First-principles data

- CuRh₄Hf₅ (P4/mmm, No. 123): DFT-r2SCAN volume per atom 17.1 Å3/atom